First-principles data

Task: estimate the TPSS result for monoclinic BaSrSH<sub>2</sub> [#12] (remark: doubtful: it includes the strain energy of another functional's geometry).
Answer: mixing energy relative to Ba<sub>2</sub>SH<sub>2</sub> and Sr<sub>2</sub>SH<sub>2</sub> in the P-3m1 structure 11.57 meV/atom

Task: estimate the RPA@r²SCAN result for Ba3SrS2H4 [Cm].
Answer: mixing energy relative to Ba<sub>2</sub>SH<sub>2</sub> and Sr<sub>2</sub>SH<sub>2</sub> in the P-3m1 structure 10.98 meV/atom